Q: What does HSE06 hybrid DFT give for a Ru2Y5O12(11-2) slab (space group C2/m) (O-terminated, with RuO4 beneath, from the bulk band edges)?
A: The ionization potential (IP) is 6.37 eV.

Q: What does r2SCAN meta-GGA give for the (100) surface of SnB4O7 (space group Pmn21) (ending in B over 2 O, from the bulk band edges)?
A: The ionization potential (IP) is 6.84 eV.

Q: What does HSE06 hybrid DFT give for the (001) surface of NdBO3 (space group Pnma) (ending in O over Nd, from the bulk band edges) (remark: 4f levels left out)?
A: The ionization potential (IP) is 6.08 eV.

Q: What does r2SCAN+U give for an orthorhombic FeYO3(001) slab (terminated by 2 O, with O beneath, from the bulk band edges)?
A: The ionization potential (IP) is 5.90 eV.